Computed values

| Formula | Symmetry | System | Functional | Remark | Result |
|---|---|---|---|---|---|
| lithium ad-atom on a single freestanding sheet of 2H-phase MoS2 | - | - | r2SCAN+rVV10 | depends on the cell's size; a carrier spreads over the cell; not checked against measurements | binding energy of the free neutral atom to the sheet (positive if bound) 2.00 eV |
| Si3N4/GaN structure with polar interfaces | - | Si atom (bonded to 3 N at 1.73 to 2.10 Å and 1 Ga at 2.52 Å; 2.5 Å from the defect's centre; 1.7 Å into the amorphous Si3N4 from the interface at the Ga face (0001) of GaN) at a Ga dangling bond (backed by three N) (charge -1; 0.5 Å into the GaN from the interface at the Ga face (0001) of GaN) in a stack | r2SCAN ΔSCF on HSE06 geometries | atoms' shifts narrowly missed their lab check; one small model of the interface; the defect has rebonded away from its first site; the frozen core made Si's shifts 12% too large in test molecules | Si 2p core-level shift relative to the same atom in the defect-free structure -1.46 eV |
| anatase TiO2 | I41/amd | Al on Ti's site next to F on O's site, charge 0, atom: F with 1 Al at 1.91 Å, 2 Ti at 2.09 to 2.26 Å and 1 O at 2.42 Å, part of the defect | HSE06 ΔSCF on r2SCAN geometries | such values missed their lab check, which had only other elements | F 1s BE shift referenced to the fluorine-on-oxygen defect with charge +1 -0.10 eV |
| diamond cubic elemental silicon | Fd-3m | C substitutional adjacent to a Ga substitutional, charge -1, C3v symmetry, local vibrational mode: the highest of 2, 2-fold degenerate | r²SCAN | - | harmonic vibrational frequency shift on substituting ¹³C for the defect's ¹²C -20.4 1/cm |
| amorphous SiO2 surface with an OH density of 4.1 nm⁻² | - | reaction O-H* + HfCl4 → O-HfCl3* + HCl at a full inhibitor layer of bis(dimethylamino)dimethylsilane (bound by SiMe2(NMe2)2 + H* → SiC4H12N* + C2H7N; 2.1 per nm²), 1.45 nm² surface unit cell, gas-phase pressure of 10 Pa | transition-state theory on r2SCAN+rVV10 | not checked against measurements; from a constrained structure, not a true saddle; one patch of a glass that a learned potential made; the slab has a lower form; the top may be a constrained point on the way into the layer; with estimated vibrations | log10 of the net rate per site in s⁻¹ at 150 °C, ignoring competing reactions 4.1; log10 of the net rate per site in s⁻¹ at 250 °C, ignoring competing reactions 3.9; log10 of the net rate per site in s⁻¹ at 350 °C, ignoring competing reactions 3.4 |
| Cl adsorbed on clean Mo(100), coverage 10.1 nm⁻² | - | reaction Cl(g) → Cl(surface), cell area 0.79 nm² | r2SCAN+rVV10 | this method missed its lab check; r2SCAN+rVV10's magnetism here may be an artefact | mean reaction energy between zero coverage and this coverage -4.36 eV |
| scandium trialuminide (Al3Sc) | Pm-3m | free-standing (100) slab, 3.06 nm thick,, 15 atomic planes thick, aluminum outermost on each side | r²SCAN | this method missed its lab check on elements' work functions | WF 4.40 eV |
| zinc blende gallium(III) antimonide | F-43m | Si at the Sb position, [defect] = 1×10²⁰ cm⁻³, q = -1, ignoring scattering from mobile carriers | PBEsol (partly with r2SCAN force constants) + T-matrix and Boltzmann transport | the same calculation in r2SCAN missed its lab check on dopants that give free carriers; the host's gap nearly or wholly closes in this functional | average phonon-defect scattering rate at 0.5 THz due to the mass difference only 0.038 ns⁻¹; average phonon-defect scattering rate at 1 THz due to the mass difference only 0.73 ns⁻¹; average phonon-defect scattering rate at 1.5 THz due to the mass difference only 7.5 ns⁻¹; average phonon-defect scattering rate at 2 THz due to the mass difference only 26 ns⁻¹; average phonon-defect scattering rate at 3 THz due to the mass difference only 12 ns⁻¹ |
| cobalt metal (Co) | P63/mmc | non-close-packed step running along [1-100] on the (0001) surface, unreconstructed monolayer-high steps modeled by a (11-28) vicinal slab with 4.9 Å terraces, mean value for the two steps that alternate | RPBE on rescaled PBEsol geometries | such dipoles came out smaller than the few measured ones | dipole moment per step-edge period μ_step (positive for a work function decrease) 0.343 D |
| dissociative electron capture by gaseous SiH2BrI to give SiH2Br + I⁻ | - | - | PBE0-D3(BJ)//ωB97X-D3(BJ) | not checked against measurements | thermochemical onset at 0 K 0.13 eV |
| one Cd atom on a free-standing h-BN monolayer with a four-atom vacancy (one B atom plus its three nearest neighbors removed) | - | TS for passing through the sheet | r2SCAN+rVV10 | - | d_⊥ from the sheet mid-plane 0.00 angstrom; Bader charge on the Cd atom 0.25 e; atomic moment of cadmium by Hirshfeld analysis 0.00 μB; net spin moment 0 μB; minimum Cd–B distance 2.42 angstrom; sheet deformation energy 0.84 eV |
| isolated system of one neutral fluorine atom and one neutral aluminum atom | - | different orbitals for different spins, lowest state found | scalar-relativistic r2SCAN | spin-contaminated, so the true ground state's may differ | number of excess majority-spin electrons at a distance of 0.1 Å 2 |
| α-gallium mononitride | - | Ga-site vacancy adjacent to a H interstitial defect, defect charge 0, total spin 1, approximate point group Cs | r2SCAN on HSE06 geometries | - | combined contribution of all gallium atoms to the net spin magnetisation -0.03 electrons; combined contribution of all hydrogen atoms to the net spin magnetisation 0.01 electrons; combined contribution of all nitrogen atoms to the net spin magnetisation 2.03 electrons |
| hafnium(IV) oxide (HfO2) | Pca21 | Si at the Hf position adjacent to an O-site vacancy, most favourable atomic arrangement for each defect charge | HSE06 | not checked against measurements | minimum principal component of the elastic dipole tensor for q = 0 (positive = expansive) -5.1 eV; middle principal value of the elastic dipole tensor P_ij at q = 0 (positive = expands the crystal) 3.7 eV; highest principal component of the elastic dipole tensor, P_max (charge state 0, positive for expansion of the host) 4.9 eV |
| reaction of the OH⁻ anion with Si(GeH3)2(OH)–GeH3 (model compound for SiGe) that cleaves the Si–Ge linkage in water | - | associative attack at 1 molar etchant, with 3 more water molecules included explicitly | ωB97M-V/SMD//B3LYP-D4 | this method missed its lab check | complexation free energy at 25 °C (reactant complex minus separated reactants) -16.0 kJ mol⁻¹; ΔG_TS1 relative to the sum of the isolated reactants (Si–O bond making, T = 25 °C) 42.9 kJ mol⁻¹; Gibbs free energy of the first intermediate (adduct) relative to the separated reactants at 25 °C 9.4 kJ mol⁻¹; Gibbs free energy of TS2 (Si–Ge bond cleavage) relative to the separated reactants at 25 °C 12.2 kJ mol⁻¹; ΔG of the second intermediate vs. separated reactants (bond broken, new group bound to the center, 25 °C) -21.7 kJ mol⁻¹; free energy of the third activated complex (H transfer) relative to the sum of the individual reactant free energies at 25 °C -8.3 kJ mol⁻¹ |
| non-crystalline In–Ga–Zn oxide with [In]:[Ga]:[Zn] = 10:1:1 | - | In atom (bonded to 5 O at 2.04 to 2.30 Å), undefected host, quenched structure no. 4 | r2SCAN with semicore states | such values missed their lab check, which had only other elements; a learned potential made the glass | ¹¹⁵In quadrupolar coupling constant C_Q -365 MHz |